Crystal & Symmetry & System & Functional & Remark & Calculated bandgap [eV] & experimental value \\
\hline
AlTlZnSe$_{3}$Te & P1 & (001) plane strained biaxially by -1.5% & evGW@r2SCAN & - & 1.52 & - \\
PdNb$_{6}$Ta & Pm$\bar{3}$ & - & r2SCAN+SOC & - & 0.00 & - \\
AuLaSi & I$\bar{4}$m2 & - & WC & - & 0.00 & - \\
SnGe$_{2}$SiO$_{8}$ & C2/m & - & HSE06 & - & 3.89 & - \\
Cd$_{4}$HgS$_{2}$Te$_{3}$ & R3m & - & HSE06 & - & 0.46 & - \\
WLu$_{2}$O$_{6}$ & I$\bar{4}$2m & - & B1WC & - & 5.48 & - \\
W2Se3Te & Imm2 & - & SCAN & - & 0.99 & - \\
MgHgTe2 & I-42d & at 2 GPa & DD-RSH-CAM & - & 1.94 & - \\
MgCaSrTe$_{3}$ & C2/c & - & CAM-B3LYP & - & 4.99 & - \\
SnGe & Cm & - & HISS & - & 0.00 & - \\
PbSrBa$_{2}$Se$_{4}$ & P2/m & (001) plane strained biaxially by +0.75% & GW (G0W0@HSE06) & - & 3.26 & - \\
Ca4AsSbO & I4mm & -0.8% biaxial strain in the (100) plane & HSE12s & - & 1.76 & - \\
InSc$_{2}$YN & P4/mmm & - & HSE12 & - & 0.00 & - \\
chalcopyrite ZnGeN$_{2}$ & - & (001) plane strained biaxially by +0.5% & N12 & - & 1.97 & unstrained ZnGeN2 (Pna21): band gap = 3.2 eV \\
Ni5GeGa & P4/mmm & - & AM05 & - & 0.00 & - \\
IrNbGe & F$\bar{4}$3m & lattice parameters set to NbIrSn values & WC & - & 0.63 & - \\
rhombohedral BiBaO$_{3}$ & R$\bar{3}$ & (11$\bar{2}$0) plane strained biaxially by +0.75% & r²SCAN & doubtful: the cells may differ in a second way, such as a distortion that only some of them made, so their differences needn't come from the stated change & 0.30 & - \\
ZnHg$_{3}$MgTe$_{5}$ & R3m & P = 6 GPa & HSE06 & - & 0.90 & - \\
TaNbN & P-3m1 & - & HSE06 & - & 0.00 & - \\
HfScN$_{2}$ & P6$_{3}$/mmc & - & r2SCAN+rVV10 & - & 0.00 & - \\
CoNb & Pmma & - & rVV10 & - & 0.00 & - \\
GaInAu$_{2}$Se$_{4}$ & I$\bar{4}$ & - & HISS+SOC & - & 0.43 & - \\
PdSrO$_{3}$ & C2/m & (010) plane strained biaxially by +2% & r²SCAN & - & 1.65 & - \\
AlSc$_{2}$YN$_{4}$ & R3m & - & RS-DDH & - & 1.04 & - \\